Computed values

* PdCa2BaO5 (Immm, no. 71): DFT (r2SCAN) elastic constant (C11) 298 GPa, elastic constant (C12) 38.3 GPa, elastic constant (C13) 66.2 GPa, elastic constant (C22) 235 GPa, elastic constant (C23) 74.2 GPa, elastic constant (C33) 239 GPa
* GdK3F6 (P21/c, no. 14): DFT (r2SCAN) elastic constant (C11) 51.5 GPa, elastic constant (C12) 30.1 GPa, elastic constant (C13) 20.6 GPa, elastic constant (C22) 62.4 GPa, elastic constant (C23) 20.7 GPa, elastic constant (C33) 48.0 GPa
* SnTi6N (R-3m, no. 166): DFT (r2SCAN) elastic constant (C11) 260 GPa, elastic constant (C12) 93.9 GPa, elastic constant (C13) 85.3 GPa, elastic constant (C33) 227 GPa, elastic constant (C44) 78.0 GPa, elastic constant (C14) 7.3 GPa
* BiTaTi2 (P4/mmm, no. 123): DFT (r2SCAN) elastic constant (C11) 210 GPa, elastic constant (C12) 104 GPa, elastic constant (C13) 79.8 GPa, elastic constant (C33) 234 GPa, elastic constant (C44) 71.8 GPa, elastic constant (C66) 69.2 GPa